First-principles data

| Crystal | Space group | System | Method | Remark | Lowest zone-center optical phonon frequency (negative if imaginary) [cm^-1] |
|---|---|---|---|---|---|
| ScSeH | P-6m2, no. 187 | - | DFT-LDA | - | 253.4 |
| Zr2S | P63/mmc | - | r²SCAN | - | 85.33 |
| intermetallic LaTi2Ga4 | I4/mmm, no. 139 | - | GGA-PBEsol | - | 102.8 |
| Sr2Fe2OS2F2 | I4/mmm, no. 139 | - | r²SCAN | - | 65.25 |
| magnesium platinum silver germanide (Mg4PtAgGe2) | P-6m2, no. 187 | - | GGA-PBEsol | - | -40.21 |
| Rb4ClBr3 | Pm-3m, no. 221 | -1.2% strain applied along the [110] axis | GGA-PBEsol | - | 31.48 |
| SnPbGe2Si8 | P1 | -1.2% biaxial strain in the (010) plane | r²SCAN | - | 59.55 |
| intermetallic MgScY | I4mm, no. 107 | - | GGA-PBEsol | - | 144.1 |
| intermetallic LaPd4Zn | Cmmm, no. 65 | (100)-plane biaxial strain: -4.5%, cell clamped out of plane | GGA-PBEsol | - | 41.27 |
| CrAgTe4 | P2/m | - | r²SCAN | not the ground state | 48.87 |
| Sc3Pd2Ni | P4/mmm | -3% uniaxial strain along [110], other dimensions held | GGA-PBEsol | - | 78.14 |
| intermetallic VPt2Al | Fm-3m, no. 225 | - | AM05 | - | 41.45 |